First-principles data

| Compound | Symmetry | System | Method | Remark | Result | experiment |
|---|---|---|---|---|---|---|
| La2OS2 | Pnma | (010) surface, 8.1 Å film | PBE+D3(BJ) | - | ionisation energy 4.15 eV | - |
| ordered Mg0.5Zn0.5F2 | I41md, No. 109 | - | PBEsol | - | density ρ 4.064 g/cc; average nearest-neighbour interatomic distance 2.000 Å; a-axis lattice constant 6.610 Å; lattice parameter c 6.197 Å; mean Zn–neighbor distance (6 nearest neighbors) 2.037 Å; mean Mg–neighbor distance (6 nearest neighbors) 1.997 Å | - |
| ScIn3Al2N6 | P3m1 | neutral In vacancy (site 3 of 3), 36-atom cell | PBEsol | doubtful | net magnetic moment of the simulation cell (spin only) 3 μB; maximum site-projected spin moment 0.511 μB | - |
| rhombohedral GeTe (11-20) | - | 8.4 Å film | PBE | - | average nearest-neighbour interatomic distance 2.807 Å; distance between the top and bottom atomic planes of the slab 6.533 Å; minimum distance between any two atoms 2.807 Å | - |
| Fe-Ni-Pt compound FeNi2Pt | P4/mmm, No. 123 | - | EAM (force field) | - | ΔE_mix vs. Pm-3m FeNi3 and Pm-3m FePt3 -62.29 meV per atom | - |
| rock-salt TiN | Fm-3m | neutral Ti vacancy, 32-atom cell, N-rich | r2SCAN | doubtful: it includes the strain energy of another functional's geometry | formation energy -0.73 eV | - |
| yttrium rhenium aluminum antimonide (Y2Re2AlSb) | Amm2, No. 38 | (010) facet, 4.2 Å film | r2SCAN | - | electronic DOS in a window of about ±0.2 eV centered on the Fermi energy 0.748 states/eV per atom | - |
| 4H-ZnS | P63mc | In substituting for Zn (site 1 of 2), 6.25% In | PBE | doubtful: the moment doesn't fit the electron count, so bands are partly filled on this k-mesh | calculated max. energy gap near EF 1.590 eV; calculated HOMO-LUMO gap 0.000 eV | undoped ZnS (4H, P63mc): band gap = 3.85 eV |
| AgAlOSe | R3m, No. 160 | - | PBE+D3(BJ) | doubtful | electronic DOS in a window of about ±0.4 eV centered on the Fermi energy 0.230 states/eV per atom | - |
| cobalt platinum silicide (CoPtSi2) | P21, No. 4 | - | PBE | - | average volume per atom 12.9 Å^3/atom | - |
| NaSbO2 | C2/c | - | r2SCAN | - | minimum distance between any two atoms 1.979 Å | - |
| HgZn2S2Se | Imm2, No. 44 | - | PBEsol | - | average volume per atom 22.0 Å^3/atom | - |
| potassium iron sulfide (KFeS2) | C2/c, No. 15 | Sb replacing S, 1 in 16 | PBE | doubtful | net magnetic moment of the simulation cell (spin only) 0.001 μB; maximum site-projected spin moment 2.768 μB | - |
| ullmannite (NiSbS) | - | Fe replacing Ni, 1 in 8 | PBE | doubtful | substitution energy E_sub 0.30 eV | - |
| strontium hafnium tin oxide (Sr2HfSnO6) | Pmna, No. 53 | - | PBE | - | calculated VBM–CBM gap 2.93 eV | - |
| gallium aluminum oxide (GaAlO3) | R3c, No. 161 | Cd replacing Ga, 1 in 8 | PBEsol | - | substitution energy E_sub 4.46 eV | - |
| Ru | - | (0001) thin film, about 11 Å thick, with Pt for the outermost Ru | optB88-vdW | - | calculated VBM–CBM gap 0.00 eV | - |
| Sn4GeSeTe4 (11-20) | R3m, No. 160 | 6.5 Å film | PBEsol | - | γ_surf 0.43 J m⁻² | - |
| Ti-W-Sn compound TiWSn4 | Fdd2, No. 43 | - | PBEsol | - | electronic DOS in a window of about ±0.4 eV centered on the Fermi energy 0.573 states/eV per atom | - |
| gallium aluminum arsenide (Ga2AlAs3) | P3m1, No. 156 | Fe replacing Ga (site 1 of 2), 1 in 8 | PBE | doubtful | substitution energy E_sub 1.81 eV | - |
| hexagonal GaTe | P63/mmc, No. 194 | 2D slab, 3 layers | LDA | - | ionisation energy 4.83 eV | GaTe (C2/m): ionisation energy = 4.95 eV |
| ordered Mg0.5Cd0.5S | P3m1, No. 156 | neutral Mg vacancy, 36-atom cell | HSEsol | - | calculated max. energy gap near EF 2.414 eV; net magnetic moment of the simulation cell (spin only) 2 μB; maximum site-projected spin moment 0.264 μB | - |
| WC | Cmcm | (001) surface, 8.9 Å film | r2SCAN | doubtful: it includes the strain energy of another functional's geometry | γ_surf 3.32 J m⁻² | WC (P-6m2): mean surface energy = 2.8 J/m² |
| vacancy-ordered double perovskite Cs2SnCl6 | Fm-3m | - | PBEsol | - | density ρ 3.575 g/cc; average nearest-neighbour interatomic distance 2.723 Å; a-axis lattice constant 10.35 Å; mean Cs–neighbor distance (12 nearest neighbors) 3.663 Å | a = 10.37 Å (K2PtCl6 type (J1_1)) |
| Au-Co-Sn compound AuCo3Sn4 | P2/m, No. 10 | - | PBEsol | - | mean Co–neighbor distance (8 nearest neighbors) 2.599 Å | - |
| LaIrP | I41md | (110) surface, 7.3 Å film | PET-OMAD-S (machine-learned potential) | - | γ_surf 1.14 J m⁻² | - |
| ordered TiSi0.5Ge0.5 (010) | P-6m2, No. 187 | 7.0 Å film | PBEsol | - | electron work function 3.47 eV | - |
| stannite-type Cu2HgSnS4 | - | - | PBE | - | a-axis lattice constant 5.653 Å; lattice parameter c 11.06 Å | a = 5.566, c = 10.88 Å (stannite, 300 K) |
| Ta3Nb3C2N4 | Cm, No. 8 | neutral Ta vacancy (next to 1 C and 5 N), 36-atom cell | PBEsol | - | mean radial displacement of the defect's first coordination shell (positive outward) 0.096 Å; maximum displacement of a host atom from its unrelaxed position 0.129 Å | - |
| lanthanum telluride (LaTe3) | Cmcm, No. 63 | - | vdW-DF-C09 | - | formation energy per atom -1.10 eV per atom | - |
| Ta-Al compound TaAl3 | Pm-3m, No. 221 | Au replacing Al, 1 in 24 | PBE | - | substitution energy E_sub -0.82 eV | - |
| scandium aluminum indium nitride (Sc2AlInN4) | Cmmm, No. 65 | - | PBE | - | G_Hill 134.4 GPa; modulus of elasticity (Hill average) 327.2 GPa; ΔE_mix vs. Cmmm Sc3InN4 and Cmmm Al3InN4 39.48 meV per atom; hole effective mass (harmonic mean over directions) 0.296 m_e | - |